Formula, Space group, Theory, Result
monoclinic tin bromide SnBr2, "C2/c, #15", r2SCAN, net magnetic moment 0.00 μB/atom
monoclinic lithium scandium bromide Li3ScBr6, "C2, #5", r²SCAN+rVV10, calculated least direct gap 3.57 eV